[r2SCAN+rVV10] Ba4Bi3F4 (space group I4/mmm, #139): width of the clear window above the lowest plasmon = 0.00 eV, width of the hyperbolic range of photon energy = 2.10 eV, chroma C* = 41, lightness L* = 77, redness a* = 4, yellowness b* = 40
[HSE06] YZrSi2O3N3 (space group Cc, #9): calculated band gap = 4.2 eV
[r2SCAN+rVV10] MoNOF7 (space group P-1, #2): volume = 12 Å³ per atom
[r2SCAN, with independent particles] Co2AlSi (space group Fm-3m, #225): film's extinction coefficient k at 248 nm = 1.37, film's refractive index n at 248 nm = 2.86